Computed values

1. M-phase (P21/c) HfO2 (001) film with 6 layers of metal ions and vacuum on both sides, 2×1 in-plane supercell, bare slab, 1 Nb replacing Hf plus 1 N replacing O in a 53 Å² cell, dopants in the topmost cation layer: PBEsol on r2SCAN+rVV10 geometries (remark: not checked against measurements) solution energy (taking up monoclinic NbON and giving off monoclinic HfO2) -0.256 eV per Nb, change on doping in the vacuum-level step (face near the dopants minus far face) -0.02 eV
2. interstitial O atom close to the interface of amorphous HfO2 with single-layer WS2, 0.1 Å into the monolayer WS2 from interface 1, bonded to 1 S at charge 0, bonded to 1 H + 1 Hf at charge -2, Fermi level at the VBM of monolayer WS2, against O2 molecules: HISS (remark: one site in one model; not checked against measurements) formation energy (charge 0) -0.52 eV, formation energy (charge -1) 1.53 eV
3. hydroxylated α-cristobalite SiO2(101) with 4.9 single silanols per nm², etch step (*O)3Si(OH) + HF(g) + NH3(g) → (*O)3SiF + H2O(g) + NH3(g) (HF replacing OH, with NH3 as the proton's relay), cell area 1.63 nm²: r2SCAN+rVV10 (remark: the saddle covers only a later part of the step) zero-point correction to the transition-state energy (relative to the separated reactants) 0.21 eV
4. Ta-O bond breaking by H3PO4(aq) in Ta2O5 modeled as a TaO(OH)2-OTaO(OH)2 cluster, microsolvated by 6 extra waters, 1 mol/L etchant, metal binds the entering ligand first: ωB97M-V/SMD//B3LYP-D4 (remark: this method missed its lab check; the change with temperature is unreliable; the metal has fewer neighbors than in many solids, so may react far more easily than its film; the metal may hold too few waters; ωB97M-V's barriers on metals are below measured ones; forms with a further bridge, which can be much lower, were left out) Gibbs energy barrier at 80 °C (largest rise from the reactants or any minimum reached first) 67.6 kJ/mol, log10 of the Eyring rate per bond in s⁻¹ (80 °C, 1 mol/L of etchant) 2.9, Gibbs energy barrier at 160 °C (largest rise from the reactants or any minimum reached first) 68.9 kJ/mol, log10 of the Eyring rate per bond in s⁻¹ (160 °C, 1 mol/L of etchant) 4.6
5. 2D heterojunction of monolayer GaSe and polar α-In2Se3-structured monolayer Al2Se3, (1×1)/(1×1) heterostructure, polar layer lattice-matched by strain and polarized away from the GaSe on its six-coordinate side: HSE06 on r2SCAN+rVV10 geometries (remark: not checked against measurements) valence band maximum relative to the vacuum above (at 0.21 of the way from Γ to K) -6.229 eV, share of the valence band maximum on layer 1 from the bottom 8 %, share of the valence band maximum on layer 2 from the bottom 92 %, conduction band minimum relative to the vacuum above (at M) -4.748 eV, share of the conduction band minimum on layer 1 from the bottom 99 %, share of the conduction band minimum on layer 2 from the bottom 1 %
6. non-crystalline Zn2SiO4, reaction Si-O + NH3 → Si-NH2 + H-O of one molecule with one Si-O bond, d(Si–O) = 1.61 Å, chosen as typical, attacked SiO_4 site, leaving O coordinated by 1 Si and 2 Zn (108°, 143° to the bond), molecule beside the bond, unreacted: r2SCAN+rVV10 (remark: a learned potential made the glass; other bonds change too) distance from the attacked Si to the leaving O 1.62 Å, distance from the attacked Si to the molecule's N 3.14 Å, distance from the molecule's N to the transferred H 1.02 Å, distance from the leaving O to the transferred H 2.33 Å
7. CdI2-type hafnium disulfide, iron interstitial (Fe_i), using elemental reference phases for the atomic chemical potentials: DFT-HSE06 (remark: a lower state may be missing; a hybrid suits this metal reservoir poorly; not checked against measurements) formation energy with Fermi level in mid gap -1.07 eV, most stable charge with Fermi level in mid gap 2 e, formation energy with Fermi level at valence band top (charge +2) -2.94 eV, formation energy with Fermi level at valence band top (charge +1) -1.46 eV, formation energy with Fermi level at valence band top (charge 0) 0.33 eV
8. HfO2, recoiling O atom, monoclinic baddeleyite structure, axes a < b < c, β = 99°, bonded to 4 Hf, 192-atom cell at 0 K, kicked along [1 0.58 -0.25], 31° from pointing at a bonded neighbour, on a line that passes 1.0 Å from the O atom 2.8 Å ahead: r2SCAN molecular dynamics farthest excursion of the struck atom (after a recoil of 35.7 eV) 4.52 Å
9. reaction Ir(C2H4)2(acac)(g) + 21/4 O2(g) → Ir(s) + 2 C2H4(g) + 4 CO2(g) + CO(g) + 7/2 H2O(g), acac: acetylacetonate: rev-vdW-DF2 (remark: this method missed its lab check, putting depositions too far uphill) electronic reaction energy -20.59 eV, reaction free energy with each gas at 1 bar (200 °C) -23.64 eV, reaction free energy with each gas at 1 bar (300 °C) -24.26 eV, reaction free energy with each gas at 1 bar (400 °C) -24.87 eV
10. hydroxylated α-Al2O3(0001), with 15.3 bridging OH per nm², reaction O-H* + O-SiH2(NEt2)* → (O)2SiH2* + HNEt2 (later ligand exchange; following O-H* + SiH2(NEt2)2 → O-SiH2(NEt2)* + HNEt2; the grafted Si is bonded to one O of the surface), 1.37 nm² cell: r2SCAN+rVV10 (remark: not checked against measurements) reaction energy (to the separated products, at the best site found) 0.46 eV
11. clean (110) surface of NiAl, F atom (bonded to C; one of 6 alike) of intact adsorbed hexafluoroacetylacetone (enol), adsorbed at an areal density of 1.08/nm²: r2SCAN ΔSCF on r2SCAN+rVV10 geometries (remark: not checked against measurements) core-level F 1s binding-energy shift (relative to F bonded to C in gaseous Hhfac, a mean over 6 such atoms, after adding the adsorbate-free surface's work function) -2.13 eV, initial-state part of the F 1s shift (relative to F bonded to C in gaseous Hhfac, a mean over 6 such atoms, after adding the adsorbate-free surface's work function) -0.23 eV, final-state (screening) part of the F 1s shift (relative to F bonded to C in gaseous Hhfac, a mean over 6 such atoms, after adding the adsorbate-free surface's work function) -1.90 eV
12. non-crystalline Al2SiO5, reaction Al-O + H2 → Al-H + H-O of one molecule with one Al-O bond, search over bonds of this kind, lowest result: rev-vdW-DF2 on r2SCAN+rVV10 geometries (remark: the same calculation in r2SCAN+rVV10 missed its lab check on reaction energies; a learned potential made the glass; the search is unsure in glasses with a metal; the attacked bond doesn't fully break) reaction energy (from the free gas and the empty glass, negative if favourable) 0.34 eV